Calculated properties

With r2SCAN+rVV10, we obtain for CdAl2O(BO3)2 (R32) a DOS effective mass of electrons mde of 0.57 m_e, an effective electron mass mn* in the direction of lowest mass of 0.55 m_e, a maximum directional electron effective mass of 0.64 m_e, an energy separation to the next conduction band at the CBM of 2.99 eV, a hole density-of-states effective mass of 12.41 m_e and a smallest principal effective mass of holes of 2.60 m_e.
Calculations on TlAlF6 (R-3) with r2SCAN+rVV10 yield a DOS effective mass of electrons mde of 0.70 m_e, an effective electron mass mn* in the direction of lowest mass of 0.66 m_e, a maximum directional electron effective mass of 0.75 m_e, an energy separation to the next conduction band at the CBM of 5.00 eV, a hole density-of-states effective mass of 8.78 m_e and a smallest principal effective mass of holes of 3.42 m_e.